Simulation summary

At the rev-vdW-DF2//r2SCAN+rVV10 level, the etch step (*O)SiF3 + MeOH(g) → *OH + SiF3(OCH3)(g) (MeOH breaking the last Si-O back bond; once the site has reacted with 2 HF) on amorphous SiO2 with a surface OH concentration of 4.1 × 10¹⁴ cm⁻² (at the Si that starts bonded to F at 1.56, F at 1.57, F at 1.57 and O at 1.60 Å, whose 1.60 Å bond breaks, 1.45 nm² cell) (remark: r2SCAN+rVV10 missed its lab check on barriers; one patch of a glass that a learned potential made; one site of one small amorphous model; the surface is metastable, as it has a lower form) shows a barrier height ΔE‡ above the adsorbed pre-reaction complex of 1.14 eV, a transition-state energy minus the sum of the isolated reactant energies of 0.44 eV and a transition-state energy relative to the adsorbed products of 0.78 eV. At the RPBE//rev-vdW-DF2 level, CH2C(O)CHC(C)O on Mo(321) (remark: the same calculation in rev-vdW-DF2 missed its lab check) shows a ΔE_form with CH4, H2O and H2 gases as the energy reference of 5.26 eV. According to ωB97M-V//ωB97X-D3(BJ), the gas-phase electron-impact dissociative ionization e + TaHCl3 → TaHCl2⁺ + Cl + 2e (remark: not checked against measurements) has a thermochemical onset at 0 K of 12.43 eV. At the detailed balance with unit sticking on r2SCAN+rVV10//rev-vdW-DF2 level, CH3C(CH2)OH on Ru(10-11) (remark: the same calculation in rev-vdW-DF2 missed its lab check on binding energies) shows a log10 k_des(200 °C) in s⁻¹ of -3.5, a log10 k_des(300 °C) in s⁻¹ of 0.3 and a log10 k_des(400 °C) in s⁻¹ of 2.9.